Calculated properties

Calculations on the (001) surface plane of Co2Fe3 (I4/mmm) (thickness t = 21.1 Å) with HSE06 yield an electron work function of 3.55 eV.
Calculations on the (100) surface plane of GaPd2SiSr (P4/nmm) (thickness t = 4.3 Å) with PBEsol yield an electron work function of 3.44 eV.
Calculations on a freestanding sheet of CNb2SSe (P3m1) (1 layer thick) with r2SCAN+D3(BJ) (remark: doubtful) yield an electron work function of 5.15 eV.
Calculations on the (010) surface plane of C5Ta2Zr4 (C2/m) (thickness t = 9.7 Å) with r2SCAN+D3(BJ)-ATM yield an electron work function of 3.17 eV.
With SOGGA, we obtain for the (100) surface of NpOSe (P4/nmm) (9.5 Å film) (remark: doubtful) an electron work function of 4.43 eV.
Calculations on the (100) surface plane of N5NbY4 (I4) (thickness t = 11.2 Å) with r2SCAN yield an electron work function of 2.06 eV.
Calculations on the (010) surface plane of Mo3Ta3W2 (Immm) (thickness t = 6.7 Å) with r2SCAN yield an electron work function of 4.75 eV.
Calculations on the (11-20) surface of ScNbC2 (P63/mmc) (8.0 Å film) with r2SCAN+rVV10 yield an electron work function of 3.62 eV.
Calculations on the (100) surface plane of Fe8Zn (I4/mmm) (thickness t = 8.4 Å) with HSE06 yield an electron work function of 3.71 eV.
Calculations on the (110) surface plane of CoHfNiZr (Amm2) (thickness t = 7.6 Å) with HSE06 yield an electron work function of 3.95 eV.
Calculations on the (100) surface plane of Al5CoCu4 (C2/m) (thickness t = 20.0 Å) with LDA yield an electron work function of 4.12 eV.
Calculations on the (110) surface plane of AgPdZr (I4mm) (thickness t = 7.4 Å) with r2SCAN yield an electron work function of 4.23 eV.
Calculations on the (110) surface plane of AgAuMn (I4mm) (thickness t = 7.1 Å) with LDA yield an electron work function of 4.72 eV.
Calculations on the (110) surface plane of Ge4LaNi2Y (Amm2) (thickness t = 5.9 Å) with HSE06 yield an electron work function of 3.82 eV.
With r2SCAN, we obtain for a (110) film of Ti2TaBi (about 12 Å thick, with As for the outermost Bi) an electron work function of 4.14 eV.
With r2SCAN+rVV10, we obtain for the (110) surface of TiRhCoZn (F-43m) (6.2 Å film) an electron work function of 4.56 eV.
With r2SCAN+SOC, we obtain for the (100) surface of Mg2Pd (I4/mcm) (9.5 Å film) an electron work function of 3.38 eV.
Calculations on the (0001) surface plane of Cu3IrRh3 (P63/m) (thickness t = 10.8 Å) with optB88-vdW yield an electron work function of 5.36 eV.
With PBEsol, we obtain for the (100) surface plane of Cr2N5Zr3 (C2/m) (thickness t = 13.1 Å) an electron work function of 4.44 eV.
With HSE06, we obtain for the (11-20) surface of CuGe (P63/mmc) (11.3 Å film) an electron work function of 4.59 eV.
Calculations on the (100) surface plane of Ag2GaSiSr (I4mm) (thickness t = 6.7 Å) with rev-vdW-DF2 yield an electron work function of 3.99 eV.
With PBEsol, we obtain for the (100) surface plane of Bi2CuTi4 (I4/mcm) (thickness t = 10.5 Å) an electron work function of 4.16 eV.
With r2SCAN, we obtain for the (111) surface plane of AuCu3-type Tl3Yb (thickness t = 10.9 Å) an electron work function of 3.67 eV.
Calculations on the (100) surface plane of CaIr2Ti2 (I4/mmm) (thickness t = 4.2 Å) with r2SCAN yield an electron work function of 3.28 eV.